Simulation summary

trigonal In4Al2PAs5 [P3m1, no. 156]
functional: PET-OMAD-S (machine-learned potential)
formation energy: -0.25 eV/atom

orthorhombic Sr2Na2AsPO8 [Amm2, no. 38]
functional: PBEsol
formation energy: -2.38 eV/atom

BaSrGa2Al2 [P4mm]
functional: BEEF-vdW
formation energy: -0.39 eV/atom

monoclinic Ca3Ga2As4 [C2/c, no. 15]
functional: HSE06
formation energy: -0.97 eV/atom

tetragonal Hf2PdCu3 [P4mm, no. 99]
functional: r²SCAN+D3(BJ)+SOC
formation energy: -0.33 eV/atom

In2AlGaTe4 [C2]
functional: PBEsol
formation energy: -0.23 eV/atom

tetragonal RbKLi2Se2 [P4mm, no. 99]
functional: TM
remark: doubtful: the cell isn't fully relaxed
formation energy: -1.26 eV/atom

tetragonal Al8NP7 [P-4m2, no. 115]
functional: AM05
formation energy: -0.56 eV/atom

tetragonal Ru4Zn2SnGe [P4/mmm, no. 123]
functional: HSE06
remark: doubtful: it includes the strain energy of another functional's geometry
formation energy: -0.19 eV/atom

orthorhombic Hf2NbAlC4 [Pmmm, no. 47]
functional: LDA
formation energy: -0.51 eV/atom

Rb2InBiCl6 [R3]
functional: PET-MAD-S 1.6 (machine-learned potential)
formation energy: -1.60 eV/atom

tetragonal Nb3B2 [P4/mbm, no. 127]
functional: optB88-vdW
remark: doubtful: it includes the strain energy of another functional's geometry
formation energy: -0.65 eV/atom

monoclinic MoW2Mn6Pt3 [C2/m, no. 12]
functional: PBEsol
formation energy: -0.14 eV/atom

monoclinic Sc4GeSe2P [P2/m, no. 10]
functional: r²SCAN
formation energy: -1.66 eV/atom

monoclinic Ca2SiF8 [C2/m, no. 12]
functional: SevenNet-0 (machine-learned potential)
formation energy: -3.55 eV/atom

Hf2Se3Te [P3m1]
functional: SOGGA
remark: doubtful: it includes the strain energy of another functional's geometry
formation energy: -1.16 eV/atom

monoclinic ordered Rb0.4Li0.6I [C2/m, no. 12]
functional: r²SCAN
formation energy: -1.64 eV/atom

rhombohedral V2MoN3 [R32, no. 155]
functional: PBEsol
formation energy: -1.13 eV/atom

Mg2Sn4Te2SSe3 [Cm]
functional: LDA
remark: doubtful: it includes the strain energy of another functional's geometry
formation energy: -0.60 eV/atom

Pb2AlTaO6 [Fm-3m]
functional: SevenNet-0 (machine-learned potential)
formation energy: -2.24 eV/atom

orthorhombic AlSn3Cu2 [Fmm2, no. 42]
functional: PBEsol
formation energy: 0.01 eV/atom

tetragonal YHfAu4 [P4/mmm, no. 123]
functional: PBEsol
formation energy: -0.74 eV/atom

hexagonal Eu2PdCuP2 [P-6m2, no. 187]
functional: MACE-MPA-0 (machine-learned potential)
formation energy: -0.99 eV/atom

rhombohedral Na2ScO6Cl [R-3, no. 148]
functional: r²SCAN
formation energy: -1.16 eV/atom